Simulation summary

bare RuAl(110), ordered monolayer of the carboxylic acid C9H18O2 (R-COOH → RCOO* + ½ H2, R = octyl) / r2SCAN+rVV10 on rev-vdW-DF2 geometries (remark: not checked against measurements; r2SCAN+rVV10's magnetism here may be an artefact; a small difference, which magnifies errors) / reaction energy per additional molecule as coverage goes from 3.19 to 3.99 nm⁻² (negative if favourable): -2.3 eV / reaction energy per additional molecule as coverage goes from 3.99 to 5.32 nm⁻² (negative if favourable): -2.3 eV
uncoated wurtzite-phase ZnO (10-10), ordered monolayer of the carboxylic acid C12H24O3 (R-COOH → RCOO* + H*, R = 11-hydroxyundecyl, H* on a surface anion) / BEEF-vdW on rev-vdW-DF2 geometries (remark: not checked against measurements; a small difference, which magnifies errors) / reaction energy per additional molecule as coverage goes from 2.98 to 3.98 nm⁻² (negative if favourable): -1.4 eV / reaction energy per additional molecule as coverage goes from 3.98 to 4.47 nm⁻² (negative if favourable): -3.4 eV
adsorbate-free rutile-type TiO2(110), ordered monolayer of the amine C12H27N (R-NH2 → RNH2*, R = dodecyl) / rev-vdW-DF2 (remark: not checked against measurements; sensitive to the slab's thickness; a small difference, which magnifies errors) / reaction energy per additional molecule as coverage goes from 2.61 to 3.49 nm⁻² (negative if favourable): -1.5 eV
clean Ti(0001) single-crystal surface, ordered monolayer of the thiol C12H26S (R-SH → RS* + ½ H2, R = dodecyl) / r2SCAN+rVV10 on rev-vdW-DF2 geometries (remark: not checked against measurements; r2SCAN+rVV10's magnetism here may be an artefact; a small difference, which magnifies errors; at one density or more, without spin, though the layer may be magnetic) / reaction energy per additional molecule as coverage goes from 3.85 to 4.49 nm⁻² (negative if favourable): -3.2 eV / reaction energy per additional molecule as coverage goes from 4.49 to 5.39 nm⁻² (negative if favourable): -4.2 eV
bare rutile GeO2(110), ordered monolayer of the carboxylic acid C13H26O2 (R-COOH → RCOO* + H*, R = dodecyl, H* on a surface anion) / rev-vdW-DF2 (remark: not checked against measurements; sensitive to the slab's thickness; a small difference, which magnifies errors; at one density or more, protons moved, so the layer isn't quite the equation's product) / reaction energy per additional molecule as coverage goes from 3.74 to 4.20 nm⁻² (negative if favourable): -1.0 eV
bare hexagonal La2O3(0001), ordered monolayer of the alcohol C8H18O (R-OH → RO* + H*, R = octyl, H* on a surface anion) / rev-vdW-DF2 (remark: not checked against measurements; a small difference, which magnifies errors; at one density or more, includes a rearrangement of the surface) / reaction energy per additional molecule as coverage goes from 2.99 to 3.74 nm⁻² (negative if favourable): -2.1 eV / reaction energy per additional molecule as coverage goes from 3.74 to 4.99 nm⁻² (negative if favourable): -1.3 eV
clean Pd(111) single-crystal surface, ordered monolayer of the amine C4H11N (R-NH2 → RNH2*, R = butyl) / r2SCAN+rVV10 on rev-vdW-DF2 geometries (remark: not checked against measurements; r2SCAN+rVV10's magnetism here may be an artefact; a small difference, which magnifies errors) / reaction energy per additional molecule as coverage goes from 3.81 to 4.36 nm⁻² (negative if favourable): -0.6 eV / reaction energy per additional molecule as coverage goes from 4.36 to 5.09 nm⁻² (negative if favourable): -0.8 eV
α-quartz SiO2(0001) with a surface concentration of geminal silanols of 9.7 × 10¹⁴ cm⁻², ordered monolayer of the aminosilane C10H12F5NSi (O-H* + R-SiMe2(NMe2) → O-SiMe2R* + HNMe2, R = pentafluorophenyl) / r2SCAN+rVV10 on rev-vdW-DF2 geometries (remark: not checked against measurements; a small difference, which magnifies errors; at one density or more, includes a rearrangement of the surface) / reaction energy per additional molecule as coverage goes from 2.44 to 3.25 nm⁻² (negative if favourable): 0.8 eV